* Al2O3 (alumina), O knock-on, corundum-type, 4-fold Al coordination, 190-atom cell, T = 0 K, single 42.8 eV recoil event, launched ~3° off one of its bond axes toward the bonded atom, 3° from the vector to a bonded neighbor and 120° from [0001], aimed to pass 0.1 Å from the Al atom 1.9 Å ahead: r2SCAN molecular dynamics distance between the recoiling atom and its original site 2.48 fs into the recoil 0.55 Å, distance between the recoiling atom and its original site 4 fs into the recoil 0.83 Å, distance between the recoiling atom and its original site 5.79 fs into the recoil 0.95 Å, distance between the recoiling atom and its original site 8.87 fs into the recoil 0.81 Å, distance between the recoiling atom and its original site 12.83 fs into the recoil 0.49 Å, distance between the recoiling atom and its original site 18.31 fs into the recoil 0.23 Å